IrSF [P3m1, #156] by DD-RSH-CAM → calculated lowest direct band-gap energy E_dir 3.471 eV
In2Al3As3P2 [Imm2], at 2 GPa by DFT-PBEsol → frequency of the lowest Γ-point optical mode (negative values denote imaginary frequencies) 50.15 cm⁻¹
hcp Rh [P63/mmc] by PBEsol+DMFT → maximum PM-phase persistent d-shell moment 0.169 μ_B, largest unscreened (instantaneous) d-shell local moment 1.334 μ_B, m*/m_band 1.251
PbSnSeS [Pmm2] by DFT (r2SCAN) → highest zone-center phonon frequency of the computed cell 203.2 cm⁻¹
AuInS2 [I-42d] by DFT (r2SCAN) → calculated E_gap 0.00 eV
MgSnSbBi [R3m, #160] by hybrid DFT (HSE06) → calculated E_gap 0.00 eV
ordered Sn0.5Ge2.5N4 [F-43m, #216], +1.6% biaxial strain in the (001) plane by hybrid DFT (HSE06) → calculated lowest direct band-gap energy E_dir 2.877 eV
KLi2CuO2 [I4/mmm, #139] by SevenNet-l3i5 (machine-learned potential) → frequency of the lowest Γ-point optical mode (negative values denote imaginary frequencies) -89.55 cm⁻¹
Sc2InYN4 [R3m] by DFT (r2SCAN) → frequency of the lowest Γ-point optical mode (negative values denote imaginary frequencies) 101.4 cm⁻¹, κl,avg (300 K) 9.224 W m⁻¹ K⁻¹, lattice thermal conductivity κ⊥ (normal to c) at room temperature 10.94 W m⁻¹ K⁻¹, orientation-averaged phonon thermal conductivity at room temperature for isotopically pure material 9.229 W m⁻¹ K⁻¹
VZn2Ga [P4/mmm] by DFT-PBEsol → volume per atom 13.5 Å³/atom
LaAuZn2Sn [I4mm, #107], on the lattice of SrAuZn2Sn by DFT (r2SCAN) → c-axis resistivity scaling figure of merit (ρ0λ) 17.64 10⁻¹⁶ Ω m²
IrRuO4 [Cmmm, #65], 1 + 1 superlattice by DFT-PBEsol → total EPC strength λ 0.194, electron mean free path λ (300 K) 12.74 nm
LiTiPdIn [F-43m, #216] by SCAN → calculated lowest direct band-gap energy E_dir 1.200 eV
Ta5Rh [P4/mmm, #123], +2% biaxial strain in the (001) plane by hybrid DFT (HSE06) → frequency of the lowest Γ-point optical mode (negative values denote imaginary frequencies) 67.04 cm⁻¹
NaHgPS4 [I-4, #82] by DFT (LDA) → formation energy from the elements -0.53 eV per atom
CsScS2O8 [P-3m1, #164] by SevenNet-0 (machine-learned potential) → volume per atom 18.0 Å³/atom
ReVB2 [Amm2, #38] by r2SCAN+rVV10 → volume per atom 9.4 Å³/atom
Ta2Au [I4/mcm, #140] by DFT (r2SCAN) → calculated E_gap 0.00 eV
Cs3SO4F [P-43m, #215] by DFT-PBEsol → static dielectric constant 7.5
TaPt3Zn2 [P4/mmm, #123] by hybrid DFT (HSE06) → frequency of the lowest Γ-point optical mode (negative values denote imaginary frequencies) 57.65 cm⁻¹
SrAlGaS2Se2 [Ama2, #40] by DFT (r2SCAN) → static dielectric constant 8.9
AgAlSiTe4 [I-4, #82] by r2SCAN+D4 → formation energy from the elements -0.28 eV per atom
AlCo3Ge2 [P6/mmm], on the lattice of SnCo3Ge2 by DFT (r2SCAN) → density of electronic states g(E) within roughly 0.2 eV on either side of the Fermi level 0.681 states/eV per atom, spin polarization ratio near the Fermi energy -50.50 %, largest local magnetic moment (spin contribution) 0.170 μ_B
MgYAu2 [Fm-3m, #225] by DFT-PBEsol → density of electronic states g(E) within roughly 0.2 eV on either side of the Fermi level 0.532 states/eV per atom, mean carrier speed at the Fermi energy 7.301 10⁵ m/s, Drude ħω_p (rms average over x, y and z) 6.585 eV, ρ0λ averaged over transport directions 9.535 10⁻¹⁶ Ω m²
Sn3S2Se4 [P-3m1] by HSE06+D3(BJ) → calculated E_gap 1.29 eV
ordered SnS0.2Se0.4Te0.4 [I4mm, #107], on the lattice of Pb5SSe2Te2 by DFT (r2SCAN) → calculated lowest direct band-gap energy E_dir 0.487 eV
IrPdZnGa [F-43m, #216] by DFT (r2SCAN) → crystal density 12.98 g/cm3, average nearest-neighbor distance 2.622 angstrom, lattice parameter a 6.054 angstrom, ⟨d⟩ from the Ir site to its 8 NNs 2.622 angstrom
beta-GaSe [P63/mmc, #194], at 2 GPa by r2SCAN+D3(BJ) (remark: doubtful: the differences between the cells may be largely numerical noise or rounding) → frequency of the lowest Γ-point optical mode (negative values denote imaginary frequencies) 31.25 cm⁻¹
SrI2 [P-62m, #189], on the lattice of BaI2 by hybrid DFT (HSE06) → calculated E_gap 3.89 eV
PtAs [P-3m1, #164] by DFT (r2SCAN) → (ρλ)_ab 9.426 10⁻¹⁶ Ω m², c-axis resistivity scaling figure of merit (ρ0λ) 14.95 10⁻¹⁶ Ω m²
NaLi2AcP2 [P-3m1, #164], -4.5% biaxial strain in the (0001) plane by hybrid DFT (HSE06) → calculated E_gap 1.17 eV
Ni2CuSn [P4/mmm, #123] by PBEsol+DMFT → maximum PM-phase persistent d-shell moment 0.067 μ_B, largest unscreened (instantaneous) d-shell local moment 0.961 μ_B, m*/m_band 1.310